r2SCAN run on HfB2 [P6/mmm], beryllium diffusion via vacancies, substitutional on the Hf site, paired with V_Hf finished: q_Bader(Be) at the transition state = 1.48 e, μ(Be) at the transition state = 0 Bohr magnetons, transition-state relaxation volume = -1.4 Å3, closest Be-B contact in the saddle-point configuration = 2.06 Å, closest Be-Hf contact in the saddle-point configuration = 2.53 Å
r2SCAN run on zinc-blende AlAs [F-43m], Be on Al's site next to a vacancy of As, charge 0, atom: Be with 3 As at 2.21 to 2.22 Å, part of the defect (remark: the vacancy's electrons may be shared out unevenly) finished: QTAIM atomic charge of Be in the ground state = 1.54 e
r2SCAN run on MoC [P-6m2], beryllium diffusion via vacancies, substitutional on the Mo site, paired with V_Mo finished: q_Bader(Be) at the transition state = 1.64 e, μ(Be) at the transition state = 0 Bohr magnetons, transition-state relaxation volume = -1.4 Å3, closest Be-C contact in the saddle-point configuration = 1.94 Å, closest Be-Mo contact in the saddle-point configuration = 2.50 Å